- bare monoclinic-phase HfO2 (-111) substrate, Hf atom (in Cl2Hf; bonded to 2 Cl, and to 3 O of the surface) of the adsorbed product of the step HfCl3* → HfCl2* + Cl* (earlier: HfCl4 dissociates at its bond to Cl), adsorption density 0.76 nm⁻²: PBEsol ΔSCF on r2SCAN+rVV10 geometries (remark: not checked against measurements; the product may have lower forms; less sure for a transition metal in a compound) Hf 4f7/2 chemical shift referenced to the hafnium atom bonded to 4 Cl in the free HfCl4 molecule -2.53 eV